PBEsol predicts that TiWN2 [P-6m2] (ε_biax = +2% in the (0001) plane, all other strains zero) has an avg. Fermi velocity vF of 2.602 10⁵ m/s, an energy difference ΔE with respect to the unstrained lattice of 19.04 meV per atom and a ⟨σ∥⟩ (tension positive) of 15.43 GPa.

PBE predicts that NbMoIrAg [Pmm2] (remark: doubtful) has an avg. Fermi velocity vF of 3.729 10⁵ m/s.

PBE predicts that NiAg3 [I4/mmm] has an avg. Fermi velocity vF of 5.553 10⁵ m/s, an intraband plasma frequency ωp (isotropic average) of 5.347 eV, an intraband plasma frequency ωp (E ∥ ab) of 5.251 eV, a ħω_p,c of 5.534 eV, a bulk resistivity × MFP, directional mean of 10.75 10⁻¹⁶ Ω m² and a ρ0λ within the basal plane of 11.27 10⁻¹⁶ Ω m².

PBE predicts that tantalum monocarbide [P63/mmc] (remark: doubtful) has an avg. Fermi velocity vF of 5.903 10⁵ m/s.

PBE gives AuCu [Pm-3m] (remark: doubtful) an avg. Fermi velocity vF of 10.14 10⁵ m/s.

PBEsol gives NaTiNBr [R3m] (under biaxial strain of +3% in the (0001) plane) an avg. Fermi velocity vF of 1.451 10⁵ m/s, a maximum local spin moment of 0.700 μ_B, an energy difference ΔE with respect to the unstrained lattice of 17.27 meV per atom and a ⟨σ∥⟩ (tension positive) of 5.949 GPa.

vdW-DF-cx gives In2NP [P-6m2] an avg. Fermi velocity vF of 2.328 10⁵ m/s.

PBE gives AuPdSnBi [P3m1] (at the lattice parameters of AuCuSnBi) (remark: doubtful) an avg. Fermi velocity vF of 7.895 10⁵ m/s.

PBE gives Li2LaGa [Fm-3m] an avg. Fermi velocity vF of 3.571 10⁵ m/s, a GH of 23.34 GPa, an E_Hill of 58.85 GPa, an elastic stiffness c11 of 74.63 GPa, an elastic stiffness c12 of 24.14 GPa and an elastic stiffness c44 of 22.16 GPa.

WC predicts that FeTi [Pm-3m] has an avg. Fermi velocity vF of 4.399 10⁵ m/s.

RPBE+SOC predicts that germanium antimonide [Fm-3m] (ε_biax = +3% in the (001) plane, all other strains zero) has an avg. Fermi velocity vF of 13.05 10⁵ m/s.

r2SCAN predicts that Ti2SiGe [C2/m] (+1% biaxial strain in the (001) plane) (remark: doubtful) has an avg. Fermi velocity vF of 3.810 10⁵ m/s.

PW91 gives NaCl-type cadmium selenide an avg. Fermi velocity vF of 4.116 10⁵ m/s.

PBE predicts that Mn2SSe [P-6m2] has an avg. Fermi velocity vF of 2.991 10⁵ m/s and a maximum local spin moment of 3.726 μ_B.

PBE predicts that LuIn3 [Pm-3m] (remark: doubtful) has an avg. Fermi velocity vF of 6.999 10⁵ m/s.

PBE predicts that InAlAsN [Pmm2] (under biaxial strain of -0.75% in the (001) plane) has an avg. Fermi velocity vF of 7.301 10⁵ m/s, an energy difference ΔE with respect to the unstrained lattice of 0.944 meV per atom and a ⟨σ∥⟩ (tension positive) of -0.969 GPa.

r2SCAN gives ScVMnCo [P4mm] an avg. Fermi velocity vF of 2.558 10⁵ m/s.

PBEsol gives gold diantimonide [Fm-3m] (remark: doubtful) an avg. Fermi velocity vF of 11.19 10⁵ m/s.

LDA gives copper scandium oxide [P3m1] (at the lattice parameters of CuGaO2) an avg. Fermi velocity vF of 1.520 10⁵ m/s.

PBEsol predicts that tantalum disilicide [Fm-3m] (remark: doubtful) has an avg. Fermi velocity vF of 6.088 10⁵ m/s.

AM05 predicts that TiNiCuLi [P4mm] has an avg. Fermi velocity vF of 3.120 10⁵ m/s.

PBEsol predicts that In2NAs [R3m] (remark: doubtful) has an avg. Fermi velocity vF of 3.632 10⁵ m/s.

RPBE predicts that CoAgAl [I4mm] (ε_[001] = +1.6%, uniaxial) has an avg. Fermi velocity vF of 4.316 10⁵ m/s.

r2SCAN gives TiTaRu2 [P4/mmm] (under biaxial strain of -1% in the (001) plane) an avg. Fermi velocity vF of 3.604 10⁵ m/s, an energy difference ΔE with respect to the unstrained lattice of 2.661 meV per atom and a ⟨σ∥⟩ (tension positive) of -3.265 GPa.